DFT results

formula & case & method & remark & surface-normal component of the infrared intensity per cell [km/mol] \\
\hline
α-cristobalite SiO₂(101) slab bearing 4.9 single silanols (≡Si-OH) per square nanometer of surface & band of the O-H stretch of OH bonded to Hf and Si (one mode per cell) at the reacting site after the step O-Hf(OMe)3* + H2O → O-Hf(OH)(OMe)2* + MeOH (earlier: Hf(OMe)4 monomer binds at O-H and loses OMe as MeOH), 1.6 nm² cell & r2SCAN+rVV10 & not checked against measurements; the product may have lower forms & 11 \\